DFT results

Compound & Symmetry & Theory & Electronic DOS in a window of about ±0.4 eV centered on the Fermi energy [states/eV per atom] \\
\hline
Cr3Mo3Si2 & R-3 & optPBE-vdW & 0.634 \\